{"compound": "Mn2AlCr3S8", "space_group": "R-3m", "method": "r2SCAN", "formation energy from the elements [eV atom⁻¹]": -1.15}
{"compound": "SrPd₃O₄", "space_group": "#223", "method": "r²SCAN+rVV10", "formation energy from the elements [eV atom⁻¹]": -1.37}
{"compound": "Na₂Mo₃Te₃O₁₆", "space_group": "#5", "method": "r2SCAN", "formation energy from the elements [eV atom⁻¹]": -1.75}
{"compound": "Fe₅Al₄", "space_group": "#139", "method": "r2SCAN", "formation energy from the elements [eV atom⁻¹]": -0.17}
{"compound": "HoFe₂Al", "space_group": "#51", "method": "r2SCAN", "formation energy from the elements [eV atom⁻¹]": -0.25}
{"compound": "GdZnGaGe₂", "space_group": "#156", "method": "r2SCAN", "formation energy from the elements [eV atom⁻¹]": -0.46}
{"compound": "BaSrAlSbO₆", "space_group": "#216", "method": "r2SCAN", "formation energy from the elements [eV atom⁻¹]": -2.73}
{"compound": "GdAsO3", "space_group": "P21/c", "method": "r2SCAN", "formation energy from the elements [eV atom⁻¹]": -2.55}